Calculated properties

cubic C in Fd3̄m, zinc at an interstitial site, q = +2
functional: PBEsol (partly with r2SCAN force constants) + T-matrix
remark: not checked against measurements; from a small supercell, whose images affect the defect strongly
resonant phonon-scattering frequency: 4.3 THz

4H-SiC in P63mc, Rh on C's site, 4H polytype, quasi-cubic (k) C site, charge +1
functional: PBEsol (partly with r2SCAN force constants) + T-matrix
remark: not checked against measurements; the defect's scattering is probably a little low; a weak resonance can come from the cell's size; from a small supercell, whose images affect the defect strongly
resonant phonon-scattering frequency: 2.4 THz

zinc-blende Ge₀.₅Si₀.₅ in F4̄3m, lead atom occupying a germanium lattice site, ordered structure, neutral charge state
functional: HSE06 (partly with r2SCAN force constants) + T-matrix
remark: not checked against measurements; the real, disordered material conducts heat much less well
resonant phonon-scattering frequency: 1.9 THz

zinc-blende InP in F4̄3m, carbon atom occupying an indium lattice site, uncharged, unpaired electrons: 1, C shifted off its ideal site
functional: r2SCAN + T-matrix
remark: not checked against measurements; leaves out scattering by the defect's spin or reorientation
resonant phonon-scattering frequency: 3.1 THz